First-principles data

HfO$_{2}$, tetragonal, S.G. P42/nmc, 12.5% of cation sites occupied by Si, stress-free, one quasi-random Hf28Si4O64 cell; DFT (r2SCAN) (remark: not checked against measurements; the tetragonal cell is distorted, and is tetragonal only on average); calculated band gap (counting any defect levels): 4.54 eV
Ca-doped, O-deficient Pca2_1 ZrO$_{2}$ with Ca on 3.12% of cation sites and O vacancies on 1.56% (charge-compensating) plus 1.56% (uncompensated) of the O sites, stress-free, one quasi-random Zr31CaO62 cell; hybrid DFT (HSE06) (remark: not checked against measurements); calculated band gap (counting any defect levels): 2.33 eV
polar orthorhombic (Pca21) ZrO2 with Al on 12.5% of the cation sites and F on 6.25% of the anion sites, stress-free, one quasi-random Zr28Al4O60F4 cell; hybrid DFT (HSE06) (remark: not checked against measurements; the polar phase is strongly distorted; a more distorted form of the stress-free polar phase is lower); calculated band gap (counting any defect levels): 5.79 eV
antiparallel-stacked ZrSe$_{2}$ bilayer in the AbC AcB configuration, under a vertical pressure of 2 GPa, sites lettered from the bottom, anions in capitals; DFT (LDA) (remark: not checked against measurements; rough, as the gap is nearly or fully closed); calculated band gap: 0.14 eV
wurtzite AlN with 8.33% B on the cation sublattice, (0001) film at -2% biaxial strain, one quasi-random Al44B4N48 cell; DFT (r2SCAN) (remark: the same calculation in HSE06 missed its lab check); calculated band gap (counting any defect levels): 5.27 eV
wurtzite ZnO with Sr on 33.3% of the cation sites, stress-free, one quasi-random Zn32Sr16O48 cell; DFT (LDA) (remark: the same calculation in HSE06 missed its lab check); calculated band gap (counting any defect levels): 1.51 eV
wurtzite BeO with 50% Zn on the cation sublattice, stress-free, one quasi-random Be24Zn24O48 cell; hybrid DFT (HSE06) (remark: this method missed its lab check); calculated band gap (counting any defect levels): 4.37 eV
wurtzite-type GaN with calcium substituted on 8.33% and hafnium on 8.33% of the cation sites, (0001) film at 0% biaxial strain, one quasi-random Ga40Ca4Hf4N48 cell; HSE06 on r²SCAN+rVV10 geometries (remark: this method missed its lab check); calculated band gap (counting any defect levels): 2.94 eV
antipolar o-phase of Hf$_{0.5}$Zr$_{0.5}$O$_{2}$ with space group P 2_1/b 2_1/c 2_1/a (Pbca), clamped to the polar phase's (111) plane at -2% biaxial strain, in its own lowest orientation, one quasi-random Hf16Zr16O64 cell; DFT (r2SCAN) (remark: not checked against measurements); calculated band gap: 4.56 eV
Eu-doped polar orthorhombic Hf$_{0.5}$Zr$_{0.5}$O$_{2}$ (Pca2₁) with Eu on 6.25% of cation sites and charge-compensating vacancies on 1.56% of O sites, stress-free, one quasi-random Hf15Zr15Eu2O63 cell; DFT (LDA) (remark: not checked against measurements; 4f levels left out); calculated band gap (counting any defect levels): 3.33 eV
Ce-substituted Pbca ZrO$_{2}$ (antipolar orthorhombic), Ce/(all cations) = 6.25%, clamped to the polar phase's (111) plane at +3% biaxial strain, in its own lowest orientation, one quasi-random Zr30Ce2O64 cell; HSE06 on r²SCAN+rVV10 geometries (remark: not checked against measurements); calculated band gap (counting any defect levels): 3.79 eV
bulk o-HfO$_{2}$ (space group Pca2_1), stress-free; r²SCAN+rVV10 (remark: not checked against measurements); calculated band gap: 4.95 eV
In-doped polar orthorhombic Hf$_{0.5}$Zr$_{0.5}$O$_{2}$ (Pca2₁) with In on 12.5% of cation sites and charge-compensating vacancies on 3.12% of O sites, stress-free, one quasi-random Hf14Zr14In4O62 cell; HSE06 on r²SCAN+rVV10 geometries (remark: not checked against measurements); calculated band gap (counting any defect levels): 4.76 eV
anatase TiO$_{2}$ co-doped with 1 Zn and 2 Ta on Ti sites per 8 formula units, lowest arrangement found, stress-free, space group Cm; r²SCAN+rVV10 (remark: not checked against measurements); calculated band gap: 2.48 eV
wurtzite GaN with 12.5% Sc on the cation sublattice, stress-free, one quasi-random Ga42Sc6N48 cell, lowest unconstrained path found for polarization reversal in 48 formula units; HSE06 on r²SCAN+rVV10 geometries; calculated band gap (at the transition state): 3.23 eV
rutile-structured TiO$_{2}$ with Ti-site Zr substitution (1 in 8 f.u.), (110) film clamped to the lattice of MoO2, space group Cm; HSE06 on r²SCAN+rVV10 geometries (remark: not checked against measurements; for one orientation of the dopants); calculated band gap: 3.68 eV
wurtzite Al$_{0.83}$Sc$_{0.17}$N with 12.5% La on the cation sublattice, stress-free, one quasi-random Al34Sc8La6N48 cell, uniform polarization reversal through the layered hexagonal structure; HSE06 on r²SCAN+rVV10 geometries; calculated band gap (at the transition state): 2.67 eV
t-phase HfO$_{2}$ (space group P42/nmc) with 3.12 cation% Y and 3.12 cation% Ta, stress-free, one quasi-random Hf30YTaO64 cell; hybrid DFT (HSE06) (remark: not checked against measurements; the tetragonal cell is distorted, and is tetragonal only on average); calculated band gap (counting any defect levels): 5.71 eV
zinc blende ZnO with uncompensated vacancies on 2.08% of the O sites, stress-free, Zn48O47 cell; r²SCAN+rVV10 (remark: the same calculation in HSE06 missed its lab check); calculated band gap (counting any defect levels): 1.52 eV
a 5-layer stack of BN in Ab Bc Ab Bc Cb stacking, sites lettered from the bottom, anions in capitals; rev-vdW-DF2 with spin-orbit coupling (remark: not checked against measurements); calculated band gap: 4.17 eV
(La, Sc) co-doped Ruddlesden-Popper Sr$_{2}$TiO$_{4}$ (2 La on Sr sites and 2 Sc on Ti sites per 4 formula units), lowest arrangement found, stress-free, space group Pc; DD-PBE0 on r²SCAN+rVV10 geometries (remark: not checked against measurements); calculated band gap: 5.02 eV
wurtzite Al$_{0.67}$Sc$_{0.33}$N with 8.33% Ga on the cation sublattice, (0001) film at +2% biaxial strain, one quasi-random Al28Sc16Ga4N48 cell, lowest unconstrained path found for polarization reversal in 48 formula units; HSE06 on r²SCAN+rVV10 geometries; calculated band gap (at the transition state): 3.67 eV
wurtzite-type AlN with lithium substituted on 8.33% and titanium on 16.7% of the cation sites, stress-free, one quasi-random Al36Ti8Li4N48 cell; r²SCAN+rVV10 (remark: the same calculation in HSE06 missed its lab check); calculated band gap (counting any defect levels): 1.29 eV
P42/nmc tetragonal Hf$_{0.5}$Zr$_{0.5}$O$_{2}$, La on 6.25% of cation sites, compensating O vacancies on 1.56% of O sites, clamped to the polar phase's (001) plane at -1% biaxial strain, in its own lowest orientation, one quasi-random Hf15Zr15La2O63 cell; HSE06 on r²SCAN+rVV10 geometries (remark: not checked against measurements); calculated band gap (counting any defect levels): 5.56 eV
periodic (001) heterostructure of rutile-structured TiO$_{2}$ and GeO$_{2}$, 3 and 1 cation planes in turn, stress-free, space group Amm2; HSE06 on r²SCAN+rVV10 geometries (remark: not checked against measurements); calculated band gap: 3.24 eV
anatase-type TiO$_{2}$, (001) film at -3% biaxial strain, space group I41/amd; HSE06 on r²SCAN+rVV10 geometries (remark: not checked against measurements); calculated band gap: 4.03 eV
Mg-doped antipolar orthorhombic Pbca HfO$_{2}$ with 6.25% Mg on the cation sites and 3.12% charge-compensating O vacancies on the O sites, stress-free, one quasi-random Hf30Mg2O62 cell; HSE06 on r²SCAN+rVV10 geometries (remark: not checked against measurements); calculated band gap (counting any defect levels): 5.63 eV
monoclinic (P21/c) ZrO2 with Ti on 6.25% of the cation sites, clamped to the polar phase's (001) plane at -1% biaxial strain, in its own lowest orientation, one quasi-random Zr30Ti2O64 cell; HSE06 on r²SCAN+rVV10 geometries (remark: not checked against measurements); calculated band gap (counting any defect levels): 4.78 eV
BaTiO$_{3}$ in its perovskite form, (001) film at +1% biaxial strain, space group Amm2; DD-PBE0 on r²SCAN+rVV10 geometries (remark: not checked against measurements); calculated band gap: 3.75 eV
SnS-structured monolayer GeS, at +4% biaxial strain, relaxed from a polar start; HSE06 on r²SCAN+rVV10 geometries (remark: not checked against measurements); calculated band gap: 2.64 eV
P42/nmc tetragonal HfO$_{2}$, Al on 6.25% of cation sites, compensating O vacancies on 1.56% of O sites, clamped to the polar phase's (001) plane at -1% biaxial strain, in its own lowest orientation, one quasi-random Hf30Al2O63 cell; HSE06 on r²SCAN+rVV10 geometries (remark: not checked against measurements; the tetragonal cell is distorted, and is tetragonal only on average); calculated band gap (counting any defect levels): 5.87 eV
wurtzite-type GaN with calcium substituted on 25% and silicon on 25% of the cation sites, stress-free, one quasi-random Ga24Ca12Si12N48 cell, uniform polarization reversal through the layered hexagonal structure; HSE06 on r²SCAN+rVV10 geometries; calculated band gap (at the transition state): 1.95 eV